CuNbO3F in P-1 was studied in r²SCAN, where its E_f equals -2.3 eV/atom.

Within r²SCAN, dolomite-type SrSnB2O6 is found to have an E_f of -2.6 eV/atom.

hexagonal Al3Mn in P-6m2 (no spin) was studied in r²SCAN, where its E_f equals 0.0 eV/atom. As measured, Al3Mn (phase not stated) has a formation enthalpy of -15.3 kcal/mol (298 K).

AgZnAl in P3m1 was studied in r²SCAN, where its E_f equals 0.0 eV/atom.

monoclinic V3GaO9 in C2/c was studied in r²SCAN, where its E_f equals -2.4 eV/atom.

orthorhombic CuGeON in Pmc2_1 was studied in r²SCAN, where its E_f equals -0.6 eV/atom.

tetragonal CoFe4 in I4/m was studied in r²SCAN, where its E_f equals -0.1 eV/atom.

HfGe2O6 in C2/c was studied in r²SCAN, where its E_f equals -2.4 eV/atom.

Within r²SCAN, orthorhombic In2IrEu in Cmcm is found to have an E_f of -0.6 eV/atom.

Within r²SCAN, monoclinic Au2Ni4Si7 in C2/m is found to have an E_f of -0.3 eV/atom.

Within revTPSS, BaLa4Ag5 in P4/mmm is found to have an E_f of -0.2 eV/atom.

Within r²SCAN, rhombohedral Al7Hf6 in R-3m is found to have an E_f of -0.5 eV/atom.

tetragonal YLiAsH in P4/nmm was studied in r2SCAN+rVV10, where its E_f equals -1.1 eV/atom.

Within r²SCAN, trigonal Al2Cs2Sb2O7 in P-3m1 is found to have an E_f of -2.3 eV/atom.

orthorhombic AlPdHf in Amm2 was studied in r²SCAN, where its E_f equals -0.7 eV/atom.

rhombohedral Ru4V3Si in R-3m was studied in r²SCAN, where its E_f equals -0.5 eV/atom.

tetragonal Ga3CoYGe in I4/mmm was studied in r²SCAN, where its E_f equals -0.4 eV/atom.

Within r²SCAN, ScRhAu2 in P4/mmm is found to have an E_f of -0.7 eV/atom.

Within r²SCAN, hexagonal Sr3SbBO3 in P6_3/mmc is found to have an E_f of -2.6 eV/atom.

TiVO4 in C2221 was studied in r2SCANh, where its E_f equals -3.0 eV/atom.

tetragonal CaLi2SiSe4 in I-42m was studied in r2SCAN+rVV10, where its E_f equals -1.3 eV/atom.

hexagonal Rb3Te2S in P-62m was studied in r2SCAN+rVV10, where its E_f equals -1.0 eV/atom.

Hf3TaN in Pm-3m was studied in r²SCAN, where its E_f equals -0.8 eV/atom.

Within r²SCAN, CsTlSe2 in I4/mcm is found to have an E_f of -0.8 eV/atom.